First-principles data

According to DFT (PBEsol), a (111) film of Cs₂GeCl₆ (thickness ~11 Å, Li replacing the outermost Cs atoms) has an electron affinity of 5.72 eV.